Calculated properties

| Compound | Symmetry | System | Method | Remark | Result |
|---|---|---|---|---|---|
| orthorhombic Zn2PN3 | Cmc21 | Sb_P, 8.33% Sb | HSE06 hybrid DFT | - | a 9.418 angstrom; length of lattice vector b 5.478 angstrom; lattice constant c 4.965 angstrom; avg. dopant–NN distance (4 neighbors) 1.941 angstrom; atomic volume change ΔΩ/Ω_0 1.853 % |
| tetragonal MgSrBa2 | P4mm | - | mBEEF | - | near-Fermi-level density of states (DOS, window half-width ≈ 0.4 eV) 1.280 states/eV per atom |
| rhombohedral CdK2Cs2P2 | R-3m | - | SevenNet-l3i5 (machine-learned potential) | - | B_0 13 GPa |
| tetragonal YSr4Te5 | I4/m | neutral V_Te (next to 4 Sr and 2 Y), 30-atom cell, from the pure elements | r2SCAN meta-GGA | - | formation energy 4.46 eV |
| AsSeCl | - | two-dimensional structure | DFT (PBEsol) | doubtful | EA 4.22 eV |
| tetragonal AuFrI2Cl | I4/mmm | (100) surface, 12.2 Å film | DFT (PBEsol) | - | E_surf 0.14 J/m² |
| TiAgZn6 | P4/mmm | Au substituting for Zn (next to 2 Ag, 2 Ti and 8 Zn), 1 in 24 | r2SCAN meta-GGA | - | a 4.069 angstrom; lattice constant c 7.165 angstrom; avg. dopant–NN distance (12 neighbors) 2.788 angstrom; atomic volume change ΔΩ/Ω_0 0.841 % |
| Ga2BiSbO8 | Cmmm | - | HSEsol | - | calculated VBM–CBM gap 1.54 eV |
| monoclinic WZn2O4 | C2/c | Ag_Zn, 1 in 8 | r2SCAN meta-GGA | doubtful: a label or description may not fit the structure that was computed | avg. dopant–NN distance (4 neighbors) 2.459 angstrom |
| monoclinic RhCaGe2 | C2/m | Cu_Rh, 1 in 8 | DFT (PBEsol) | - | near-Fermi-level density of states (DOS, window half-width ≈ 0.4 eV) 0.461 states/eV per atom |
| tetragonal CuAuSrSi2 | I-4m2 | - | HSE06 hybrid DFT | - | near-Fermi-level density of states (DOS, window half-width ≈ 0.2 eV) 0.260 states/eV per atom |
| monoclinic ordered Ta0.75Nb0.25P | Cm | - | r2SCAN meta-GGA | - | volume per atom 15.4 Å³/atom |
| rhombohedral Ag7Pd2Ba3 | R-3m | - | DFT (PBEsol) | - | near-Fermi-level density of states (DOS, window half-width ≈ 0.4 eV) 0.454 states/eV per atom; Hill-averaged shear modulus G_H 21.46 GPa; Young's modulus E in the Hill approximation 57.96 GPa; elastic tensor component C11 93.93 GPa; elastic tensor component C12 53.23 GPa; elastic tensor component C13 47.87 GPa |
| YInO3 | Pnma | - | MS0 | - | electron effective mass 0.39 mₑ |
| monoclinic Al5InAs6 | C2 | neutral V_As (next to 4 Al), 48-atom cell | DFT (PBEsol) | - | total spin moment m_s of the cell 0.999 μB; highest spin magnetic moment among all atomic sites 0.075 μB |
| triclinic GaAuTe3 | P-1 | (010) surface, 12.8 Å film | HSE06 hybrid DFT | - | EA 4.48 eV |